Simulation summary

AlN(10-10) fully covered with Al-OH and N-H groups (one OH per top Al, one H per top N), O atom (in ClMoO2; bonded to Mo; one of 2 alike) of the adsorbed product of the step O-H* + MoO2Cl2 → O-MoO2Cl* + HCl, coverage 1.08 per nm² | PBEsol ΔSCF on r2SCAN+rVV10 geometries (remark: not checked against measurements; the surface is metastable, as it has a lower form; the product may have lower forms) | ΔEB(O 1s) relative to Mo-bonded O in MoO2Cl2 gas -2.74 eV
wurtzite ZnO (P63mc), vanadium (V, which isn't a vacancy) on Zn's site, charge +3, atom: O with 1 V at 1.74 Å and 3 Zn at 2.19 Å, 1.7 Å from the defect | PBEsol ΔSCF on r2SCAN geometries (remark: such values missed their lab check; less sure, as charge may have moved towards the hole) | ΔEB(O 1s) relative to the perfect crystal 2.23 eV
amorphous Si3N4 with areal densities of 4.3 × 10¹⁴ NH2/cm² and 4.3 × 10¹⁴ NH/cm², O atom (bonded to C and Hf; accepting an H bond from N; one of 3 alike) of intact adsorbed Hf(OMe)4, coverage 0.86 per nm² | HSE06 ΔSCF on r2SCAN+rVV10 geometries (remark: not checked against measurements; one small patch, and a learned potential made the glass; the surface is metastable, as it has a lower form) | EB(O 1s) − EB(O 1s of O bonded to C and Hf in Hf(OMe)4 gas) -1.43 eV
a-In-Zn-O (cation ratio In:Zn = 1:1), O atom (of a hydroxyl; neighbours Zn at 2.04 Å (which has 4 O), Zn at 2.05 Å (4 O), In at 2.24 Å (6 O); H at 0.970 Å; 0.97 Å from the defect) at interstitial H (charge +1; as a hydroxyl; nearest metals Zn at 2.5 Å, Zn at 2.5 Å, In at 2.8 Å, In at 2.9 Å and In at 3.1 Å) | LAK ΔSCF on r2SCAN geometries (remark: a learned potential made the glass; without the cell's charged background, about 0.2 eV higher per unit of positive charge) | O 1s chemical shift in binding energy, referenced to the average of all O sites in the defect-free film 2.29 eV
amorphous In2O3, O atom (neighbours In at 2.08 Å (which has 5 O), In at 2.15 Å (6 O), In at 2.15 Å (6 O); 3.3 Å from the defect) at an O vacancy holding one H (charge +1; as H on metal; the missing O was bonded to 3 In; nearest metals In at 2.3 Å, In at 2.7 Å, In at 2.8 Å, In at 2.8 Å and In at 3.6 Å) | HSE06 ΔSCF on r2SCAN geometries (remark: not checked against measurements; a learned potential made the glass; without the cell's charged background, about 0.2 eV higher per unit of positive charge) | O 1s chemical shift in binding energy, referenced to the average of all O sites in the defect-free film -0.42 eV
low-cristobalite SiO2 (101) facet carrying trimethylsilyloxy groups at 2.4/nm² and OH at 2.4/nm², O atom (in C3H6O2; bonded to H and C) of reacted EtCOOH (turned into C4H9O2 (with CH3 from the slab, on Si)), coverage 0.61 per nm² | HSE06 ΔSCF on r2SCAN+rVV10 geometries (remark: not checked against measurements; one of several forms of this termination; other products may be lower) | core-level O 1s binding-energy shift (relative to O bonded to H and C in gaseous EtCOOH) -2.40 eV
Cu2O (Pn-3m), Zn on Cu's site, charge +1, atom: O with 1 Zn at 1.85 Å and 3 Cu at 1.85 Å, 1.9 Å from the defect | HSE06 ΔSCF on r2SCAN geometries (remark: such values missed their lab check) | ΔEB(O 1s) relative to the perfect crystal 0.98 eV
nitrided SiO2 on Si(001), O atom (bonded to 2 Si at 1.61 to 1.64 Å with an angle of 149°; 2.0 Å from the defect's centre; 0.3 Å into the amorphous SiO2 from the interface) at a regular Si-Si bond with added 2 H (charge 0; 1.3 Å into the Si from the interface) in a stack | HSE06 ΔSCF (remark: atoms' shifts narrowly missed their lab check; one small model of the interface) | ΔBE(O 1s) vs. the interior mean of defect-free amorphous SiO2 -0.60 eV
a-In-Zn-O (cation ratio In:Zn = 1:5), O atom (of a hydroxyl; neighbours Zn at 2.06 Å (which has 4 O), Zn at 2.07 Å (4 O), Zn at 2.09 Å (4 O); H at 0.970 Å; 0.97 Å from the defect) at interstitial H (charge +1; as a hydroxyl; nearest metals Zn at 2.4 Å, Zn at 2.5 Å, Zn at 2.5 Å, Zn at 2.6 Å and Zn at 2.7 Å) | r2SCAN ΔSCF (remark: a learned potential made the glass; includes a lasting rearrangement of the glass; without the cell's charged background, about 0.2 eV higher per unit of positive charge) | O 1s chemical shift in binding energy, referenced to the average of all O sites in the defect-free film 2.13 eV
α-alumina (R-3c), Hg substituting for Al (Hg_Al), charge -1, atom: O with 3 Al at 1.80 to 1.91 Å, 1 Hg at 2.08 Å and 1 O at 2.32 Å, 2.1 Å from the defect | HSE06 ΔSCF on r2SCAN geometries (remark: such values missed their lab check) | ΔEB(O 1s) relative to the perfect crystal -0.77 eV
monoclinic ZrO2(010) sandwiched between TiN(001) electrodes with an excess of 5.5 O atoms/nm², O atom (bonded to 4 Zr at 2.16 to 2.46 Å; 2.8 Å from the defect's centre; 4.4 Å into the monoclinic ZrO2(010) from the electrode's outer plane) at Cl on O's site (2.1 Å into the monoclinic ZrO2(010) from the electrode's outer plane) in a stack | LAK ΔSCF on r2SCAN geometries (remark: atoms' shifts narrowly missed their lab check; one small model of the interface) | O 1s BE shift vs. the same atom without the defect -0.29 eV
SiO2 on Si0.75Ge0.25(001) strained to Si, O atom (bonded to 2 Si at 1.61 to 1.63 Å with an angle of 166°; 1.6 Å from the defect's centre; 0.4 Å into the amorphous SiO2 from the interface) at a Si dangling bond (backed by two Si and one O) (charge 0; spin moment 1 μB; 0.8 Å into the Si0.75Ge0.25 from the interface) in a stack | r2SCAN ΔSCF on HSE06 geometries (remark: atoms' shifts narrowly missed their lab check; one small model of the interface; the alloy is an ordered stand-in; the mean of any spin-split line) | O 1s BE shift vs. the same atom without the defect -0.03 eV
bare Cu(111), O atom (bonded to C; O-C 1.15 Å) of intact adsorbed tricarbonyl(1,3-cyclohexadiene)ruthenium, coverage 1.14 per nm² | PBEsol ΔSCF on r2SCAN+rVV10 geometries (remark: not checked against measurements; at best metastable, as a reacted form is lower) | core-level O 1s binding-energy shift (relative to O bonded to C in gaseous Ru(chd)(CO)3, after adding the adsorbate-free surface's work function) -1.23 eV
HfO2/SiO2 on Si(001) (model 2), O atom (bonded to 1 Si at 1.60 Å and 1 Hf at 1.97 Å with an angle of 146°; 0.8 Å into the amorphous SiO2 from the SiO2/HfO2 interface nearest the channel's lower face) in a stack | PBEsol ΔSCF on HSE06 geometries (remark: atoms' shifts narrowly missed their lab check; one small model of the interface) | O 1s binding energy shift with respect to the average peak position within the amorphous SiO2 on the upper surface of the channel -1.59 eV | O 1s initial-state shift with respect to the average binding energy in the interior of the amorphous SiO2 on top of the channel -1.15 eV | core-hole relaxation part of the O 1s chemical shift with respect to the interior average of the amorphous SiO2 on the channel's upper surface -0.44 eV
amorphous In-Ga-Zn oxide (In:Ga:Zn = 1:1:4), O atom (neighbours Zn at 1.90 Å (which has 4 O), Zn at 1.90 Å (4 O), In at 2.10 Å (5 O)), defect-free, quenched sample 1 | HSE06 ΔSCF on r2SCAN geometries (remark: not checked against measurements; a learned potential made the glass) | O 1s chemical shift in binding energy, referenced to the average of all O sites in the defect-free film -0.67 eV
InGaZnO4 (amorphous, bare surface), O atom (bonded to C; one of 5 alike) of intact adsorbed Mo(CO)6, coverage 0.86 per nm² | r2SCAN ΔSCF on r2SCAN+rVV10 geometries (remark: not checked against measurements; one small patch, and a learned potential made the glass) | core-level O 1s binding-energy shift (relative to O bonded to C in gaseous hexacarbonylmolybdenum) -0.13 eV | initial-state part of the O 1s shift (relative to O bonded to C in gaseous hexacarbonylmolybdenum) 0.77 eV | final-state (screening) part of the O 1s shift (relative to O bonded to C in gaseous hexacarbonylmolybdenum) -0.90 eV
monoclinic zirconia (P21/c), Ge substituting for Zr (Ge_Zr), charge -2, atom: O with 3 Zr at 2.10 to 2.16 Å and 1 Ge at 2.70 Å, 2.7 Å from the defect | HSE06 ΔSCF on r2SCAN geometries (remark: such values missed their lab check) | O 1s binding energy shift with respect to the corresponding site in the pristine bulk -0.98 eV | O 1s core-level binding energy shift relative to the average over O sites in the perfect crystal -0.74 eV
Ru(0001), with a full layer of H in fcc hollows, O atom (in C3H2CoNO4; bonded to N, and to 2 Ru of the surface) of reacted Co(CO)3(NO) (turned into C3HCoNO4 (with H from the slab, on H and Ru)), coverage 0.99 per nm² | PBEsol ΔSCF on r2SCAN+rVV10 geometries (remark: not checked against measurements; other products may be lower) | O 1s binding energy shift relative to O bonded to N in gas-phase Co(CO)3(NO) (work function of the adsorbate-free surface added) -3.97 eV
zinc blende GeSi, defect pair of P substituting for Ge and an O interstitial (P_Ge–O_i), an ordered alloy, charge -1, atom: O with 2 Si at 1.72 to 1.73 Å, part of the defect | HSE06 ΔSCF on r2SCAN geometries (remark: such values missed their lab check; one k-point can split like atoms by about 0.3 eV) | ΔEB(O 1s) relative to O_i (q = 0) -0.88 eV
amorphous In-Ga-Zn-O (In:Ga:Zn = 1:3:2), O atom (of those within 4 Å) whose 1s level changes most at an O vacancy (charge +2) | r2SCAN ΔSCF (remark: not checked against measurements; a learned potential made the glass; without the cell's charged background, about 0.2 eV higher per unit of positive charge; some sites include a lasting rearrangement of the glass) | avg. ΔBE(O 1s) (3 sites bonded to 1 In + 2 Ga + 1 Zn, vs. mean O BE of the defect-free film) 0.78 eV
amorphous In-Ga-Zn oxide (In:Ga:Zn = 3:1:2), O atom (neighbours Ga at 1.89 Å (which has 4 O), Zn at 1.95 Å (4 O), Ga at 1.95 Å (5 O); 2.87 Å from the defect) at an O vacancy (charge +2; the missing O was bonded to 1 In, 1 Ga and 2 Zn; nearest metals Zn at 2.6 Å, Zn at 2.9 Å, Ga at 3.1 Å, In at 3.1 Å and In at 3.4 Å) | r2SCAN ΔSCF (remark: not checked against measurements; a learned potential made the glass; includes a lasting rearrangement of the glass; without the cell's charged background, about 0.2 eV higher per unit of positive charge) | O 1s chemical shift in binding energy, referenced to the average of all O sites in the defect-free film 0.07 eV
amorphous In-Ga-Zn oxide (In:Ga:Zn = 1:1:2), O atom (neighbours Ga at 1.87 Å (which has 4 O), Zn at 2.12 Å (4 O), Zn at 2.12 Å (4 O), In at 2.39 Å (6 O); 3.96 Å from the defect) at an O vacancy holding one H (charge +1; as H on metal; the missing O was bonded to 2 In and 2 Zn; nearest metals In at 1.9 Å, Zn at 2.5 Å, In at 2.6 Å, Zn at 3.0 Å and Zn at 3.4 Å) | r2SCAN ΔSCF (remark: not checked against measurements; a learned potential made the glass; without the cell's charged background, about 0.2 eV higher per unit of positive charge) | O 1s chemical shift in binding energy, referenced to the average of all O sites in the defect-free film 0.03 eV
a-Ga-Zn-O (cation ratio Ga:Zn = 5:1), random atom, defect-free | HSE06 ΔSCF on r2SCAN geometries (remark: not checked against measurements; a learned potential made the glass) | shift in O 1s core-electron binding energy (ΔCEBE) from the O average of the film without defects, maximum of 16 sites 0.86 eV | site-to-site variation (1σ) in the O 1s core-level shift across 16 sites 0.52 eV | site-averaged oxygen 1s core-electron binding energy shift (ΔCEBE) for the 4 sites bonded to 2 gallium and 1 zinc atoms, relative to the oxygen mean in the defect-free film -0.05 eV | O 1s ⟨ΔEb⟩ over the 7 sites with bonds to 3 Ga (zero at the mean O binding energy of the film without defects) 0.31 eV | mean Zn 2p binding energy of 4 sites minus that of all Zn atoms in the defect-free film -0.35 eV | Zn 2p core-level binding energy shift relative to the Zn average in the defect-free film (minimum over 4 sites) -0.56 eV
a-In-Ga-O (cation ratio In:Ga = 1:1), O atom (neighbours Ga at 1.84 Å (which has 4 O), In at 2.08 Å (6 O), In at 2.10 Å (5 O); 2.47 Å from the defect) at an O vacancy (charge 0; the missing O was bonded to 3 In and 1 Ga; nearest metals Ga at 1.7 Å, In at 2.0 Å, In at 2.5 Å, In at 2.7 Å and In at 3.2 Å) | LAK ΔSCF on r2SCAN geometries (remark: not checked against measurements; a learned potential made the glass; it may ionize in a larger cell) | O 1s chemical shift in binding energy, referenced to the average of all O sites in the defect-free film -0.14 eV